Computed values

Q: What does DFT (r2SCAN) give for SrAsH in R3m (+0.75% biaxial strain in the (0001) plane)?
A: The electron band mass is 0.38 m_0.

Task: estimate the DFT-PBEsol result for RhGa in P2<sub>1</sub>3 (+1% biaxial strain in the (001) plane).
Answer: strain energy 2.328 meV per atom and mean biaxial stress (tension positive) 2.895 GPa

Q: What does PET-MAD-S 1.6 (machine-learned potential) give for GeSn<sub>3</sub>S<sub>6</sub>Te<sub>2</sub> in P3m1 (remark: doubtful: it includes the strain energy of another functional's geometry)?
A: The E<sub>f</sub> is -0.31 eV per atom.

Q: What does DFT-PBEsol give for TaGeSb in P4/nmm?
A: The cell volume per atom is 18.7 Å³/atom.

Q: What does DFT (r2SCAN) give for HfTaNbN<sub>3</sub> in P3m1 (on the lattice of TiTaNbN3)?
A: The DOS within ~0.2 eV of E<sub>F</sub> is 0.362 states/eV per atom.

Task: estimate the r2SCAN+rVV10 result for NiGeOS in P4/nmm.
Answer: calculated VBM–CBM gap 0.00 eV

Task: estimate the hybrid DFT (HSE06) result for YRu<sub>3</sub>B<sub>2</sub> in P6/mmm.
Answer: E<sub>f</sub> -0.59 eV per atom

Task: estimate the hybrid DFT (HSE06) result for ScGaBr<sub>6</sub> in Fm-3m.
Answer: calculated VBM–CBM gap 1.56 eV

Q: What does AM05 give for Na<sub>3</sub>GaI<sub>4</sub> in I4/mmm (-3% uniaxial strain along [110])?
A: The cell volume per atom is 34.3 Å³/atom.

Task: estimate the DFT-PBEsol result for V<sub>3</sub>NiCo<sub>4</sub>Si<sub>4</sub> in Pm.
Answer: E<sub>f</sub> -0.58 eV per atom

Q: What does DFT (r2SCAN) give for ZnRhF6 in R-3?
A: The cell volume per atom is 12.2 Å³/atom.

Q: What does BLYP give for Hf3CoNi2Si3 in P3m1?
A: The calculated VBM–CBM gap is 0.00 eV.

Task: estimate the DFT (r2SCAN) result for sodium octafluorotantalate in C2/c (at 8 GPa).
Answer: maximum first-shell bond length around tantalum 2.040 Å and ΔV/V<sub>0</sub> -10.71 %

Q: What does DFT-PBEsol give for Al<sub>7</sub>NSb<sub>6</sub> in I-4m2?
A: The cell volume per atom is 25.4 Å³/atom.

Task: estimate the hybrid DFT (HSE06) result for Au<sub>4</sub>Ga in I-42m.
Answer: calculated VBM–CBM gap 0.00 eV

Q: What does r2SCAN+rVV10 give for PSnF<sub>7</sub> in P-1?
A: The E<sub>f</sub> is -2.74 eV per atom.